Simulation summary

monoclinic RuCoIrNiSi8 (No. 10) by DFT-PBEsol (remark: doubtful: it includes the strain energy of another functional's geometry) → E_f -0.49 eV per atom
sinoite (disilicon dinitride oxide) by mBJ → computed band gap E_g 6.62 eV
monoclinic ordered Hf0.5Zr0.5S2 (No. 10), 2D sheet, 1 layer by optB88-vdW → cleaving energy 0.41 J/m²
trigonal ordered Zr0.5Ti0.5N (No. 156) by DFT-PBE → DOS near E_F (about ±0.4 eV) 0.311 states/eV per atom
monoclinic ordered In0.8Ga0.2P (No. 8), neutral native indium interstitial, 30-atom cell, from the pure elements by PET-OMat-S (machine-learned potential) → E_f 2.65 eV
tetragonal SrCaCu2O4 (strontium calcium copper oxide) (No. 139), gold on the copper site, 12.5% Au by DFT-PBE → lattice parameter along the a axis 5.606 Å, length of lattice vector c 6.709 Å, ⟨d⟩ from the doped site to its 4 NNs 2.052 Å, lattice volume change on a per-atom basis 1.946 %
cubic ordered AlAs0.75P0.25 (No. 215) by DFT (LDA) (remark: doubtful) → static dielectric constant ε_0 11.2
orthorhombic Al3PAs2 (No. 44), neutral phosphorus vacancy, 30-atom cell, from the pure elements by r2SCAN+rVV10 (remark: doubtful: it includes the strain energy of another functional's geometry) → E_f 4.91 eV
monoclinic ordered Hf0.8Zr0.2Se2 (No. 12), 2D sheet, 2 layers by PBE+D3(BJ) → electron affinity 5.08 eV
Pb2ZrTiO6 (Pm), neutral Pb vacancy, 30-atom cell, from the pure elements by LAK (remark: doubtful: it includes the strain energy of another functional's geometry) → E_f 4.45 eV
hexagonal sodium bismuthide (0001) surface (No. 194), 14.4 Å film by hybrid DFT (HSE06) → ionization potential (IP) 3.10 eV
monoclinic HfZr3C2Si2 (No. 6) by MACE-MPA-0 (machine-learned potential) → bulk modulus B 152 GPa
GeAsSe, neutral germanium-on-arsenic antisite defect in a sheet, 24-atom cell by DFT-PBEsol → computed widest DOS gap near the Fermi level E_F 0.958 eV, computed ε(lowest unoccupied) − ε(highest occupied) 0.341 eV
tetragonal ordered Mg0.75Zn0.25O (No. 111), neutral magnesium vacancy (site 2 of 2), under -1% of biaxial strain in the (001) plane, 32-atom cell by DFT-PBE → average outward displacement of the defect's nearest neighbors 0.253 Å, maximum atomic displacement in the host lattice 0.256 Å
Zr3Si2GeN8 (C2) by PBE0@PBE → computed band gap E_g 3.62 eV
trigonal InAlPSb (No. 156), lead on the indium site, 1 in 9 by DFT (LDA) → DOS near E_F (about ±0.4 eV) 0.182 states/eV per atom
monoclinic Bi2Sb2STe4Se (No. 8) by PBE+D3(BJ) → E_f -0.23 eV per atom
W4TeS7, sheet by DFT-PBEsol (remark: doubtful) → ionization potential (IP) 5.57 eV
hexagonal NbWTe4 (niobium tungsten telluride) (No. 187), phosphorus on the tellurium site (next to 3 W), 1 in 16 by rev-vdW-DF2 (remark: doubtful: the average over energy may be far from the value at the Fermi level itself, and can even change the other way) → DOS near E_F (about ±0.4 eV) 0.543 states/eV per atom
cubic NaZnH3 (sodium zinc hydride) (No. 221) by PET-OMat-S (machine-learned potential) → average volume per atom 10.0 Å3/atom
rock-salt hafnium monocarbide (No. 225) by DFT-PBEsol → computed band gap E_g 0.00 eV
monoclinic Sb4Se3SI4 (No. 6) by DFT-PBEsol → crystal density 5.291 g/cm³, mean nearest-neighbor separation 2.790 Å, lattice parameter along the a axis 9.454 Å, unit-cell edge length b 4.091 Å, length of lattice vector c 10.26 Å, cell angle beta (conventional cell) 90.33 deg
Ge3Sn (P3m1), Ga substituting for Sn, 25% Ga by optB88-vdW → DOS near E_F (about ±0.4 eV) 0.157 states/eV per atom
cubic ordered InAs0.75P0.25 (No. 215) by DFT-PBE (remark: doubtful) → G_Hill 19.80 GPa, Young's modulus (Voigt–Reuss–Hill average) 52.59 GPa, Voigt-Reuss-Hill Poisson ratio ν_VRH 0.328, Vickers hardness H_V from an empirical formula 2.990 GPa, aggregate compressional wave velocity V_P 3.876 km s⁻¹, shear sound speed (polycrystalline) 1.960 km s⁻¹
PdSb2 (Pa-3), (111) surface, 11.2 Å film by WC → work function 4.41 eV
rhombohedral trinickel disulfide (0001) surface, 9.3 Å film by r2SCAN+rVV10 → DOS near E_F (about ±0.2 eV) 0.790 states/eV per atom
alpha-titanium(III) chloride, 2D sheet, 1 layer by DFT-PBE → DOS near E_F (about ±0.2 eV) 0.688 states/eV per atom, spin polarization near the Fermi level 100 %, max. atomic spin moment m_s 0.922 Bohr magnetons
trigonal ordered Si0.5Sn0.5 (No. 156) by r2SCAN+D3(BJ) → DOS near E_F (about ±0.4 eV) 0.093 states/eV per atom
rhombohedral LiHf2Rh4In intermetallic (No. 166) by RPBE → DOS near E_F (about ±0.4 eV) 0.296 states/eV per atom
C40 tantalum disilicide (0001) surface, 4.4 Å film by DFT-PBE → work function 4.52 eV [lab value: TaSi2 (P6222): work function 4.71 eV (298 K)]
ScAuSi (P-6m2) by DFT (r2SCAN) → DOS near E_F (about ±0.2 eV) 0.274 states/eV per atom
rhombohedral ordered Sc0.5In0.5N (11-20) surface (No. 166), 6.6 Å film by HSEsol → computed smallest valence-to-conduction band gap at the same k-point 1.254 eV